Within PBEsol, from the elastic constants, GaNbHfC (space group P3m1) is found to have a longitudinal sound speed of a polycrystal of 5.34 km/s, a shear sound speed of a polycrystal of 2.92 km/s and a Debye temperature from the elastic constants of 388 K.

Within r²SCAN+rVV10, from the elastic constants, VRbCl3 (space group P63/mmc) is found to have a longitudinal sound speed of a polycrystal of 3.25 km/s, a shear sound speed of a polycrystal of 1.56 km/s and a Debye temperature from the elastic constants of 166 K.

neptunium pentafluoride (space group I4/m) was studied in r²SCAN, from the elastic constants, where its longitudinal sound speed of a polycrystal equals 2.61 km/s, its shear sound speed of a polycrystal equals 1.54 km/s and its Debye temperature from the elastic constants equals 152 K.

Within PBEsol, from the elastic constants, Ir2MnZr (space group Fm-3m) is found to have a longitudinal sound speed of a polycrystal of 4.66 km/s, a shear sound speed of a polycrystal of 2.18 km/s and a Debye temperature from the elastic constants of 285 K.

Rh2SrAs2 (space group P3221) was studied in r²SCAN, from the elastic constants, where its longitudinal sound speed of a polycrystal equals 4.64 km/s, its shear sound speed of a polycrystal equals 2.32 km/s and its Debye temperature from the elastic constants equals 281 K.

Within r²SCAN, from the elastic constants, AgNO3 (space group P21/m) is found to have a longitudinal sound speed of a polycrystal of 2.83 km/s, a shear sound speed of a polycrystal of 1.15 km/s and a Debye temperature from the elastic constants of 138 K.

Be5Ni2Co (space group P4/mmm) was studied in PBE, from the elastic constants, where its longitudinal sound speed of a polycrystal equals 7.75 km/s, its shear sound speed of a polycrystal equals 4.59 km/s and its Debye temperature from the elastic constants equals 731 K.

Within PBEsol, from the elastic constants, NaLi2YP2 (space group P-3m1) is found to have a longitudinal sound speed of a polycrystal of 6.08 km/s, a shear sound speed of a polycrystal of 3.95 km/s and a Debye temperature from the elastic constants of 491 K.

Ag3Au5S4 (space group P-1) was studied in r²SCAN+rVV10, from the elastic constants, where its longitudinal sound speed of a polycrystal equals 2.20 km/s, its shear sound speed of a polycrystal equals 0.92 km/s and its Debye temperature from the elastic constants equals 106 K.

Within PBE, from the elastic constants, beryllium diboride (space group R3m) is found to have a longitudinal sound speed of a polycrystal of 11.89 km/s, a shear sound speed of a polycrystal of 7.31 km/s and a Debye temperature from the elastic constants of 1064 K. Measurements on BeB2 (P6/mmm) find a longitudinal speed of sound of 12.8 km/s (ceramic, contains a small amount of Be2B, sample density 2.25 g/cm3) and a transverse speed of sound of 8.28 km/s (ceramic, contains a small amount of Be2B, sample density 2.25 g/cm3).

Within r²SCAN, from the elastic constants, CsFrSe2 (space group Imm2) is found to have a longitudinal sound speed of a polycrystal of 1.88 km/s, a shear sound speed of a polycrystal of 0.82 km/s and a Debye temperature from the elastic constants of 72 K.

Within r²SCAN+rVV10, from the elastic constants, SnBaTl4Te4 (space group R-3m) is found to have a longitudinal sound speed of a polycrystal of 2.39 km/s, a shear sound speed of a polycrystal of 1.29 km/s and a Debye temperature from the elastic constants of 128 K.